Calculated properties

| Formula | Case | Theory | Remark | Solute contribution to the specific grain boundary resistance [fΩ m²] | Specific resistance [fΩ m²] | R̄ [%] | Landauer conductance divided by cross-sectional area [×10¹⁵ S/m²] |
|---|---|---|---|---|---|---|---|
| W at the (21-31) twin boundary in hcp Ru | substituting for Ru, 3.21 solute atoms per nm² | LAK + Landauer transport | the same calculation in r2SCAN missed its lab check on pure metals' clean boundaries; may not be converged | 0.087 | 0.866 | 56.8 | 0.6559 |
| Al at the Σ5 (310)[001] symmetric tilt grain boundary in bcc Mo | substituting for Mo, 1.27 solute atoms per nm² | PBEsol + Landauer transport | the same calculation in r2SCAN missed its lab check on pure metals' clean boundaries; may not be converged | 0.141 | 0.778 | 49.6 | 0.6376 |
| Co solute at the Σ13(431)[-111] symmetric tilt grain boundary of fcc Cu | solute in place of Cu, solute density per area 1.02 nm⁻² | LDA + Landauer transport | the same calculation in r2SCAN missed its lab check on pure metals' clean boundaries; the functionals differ widely on the added resistance; what a magnetic solute adds depends strongly on the functional; may not be converged | 0.108 | 0.245 | 22.1 | 0.9028 |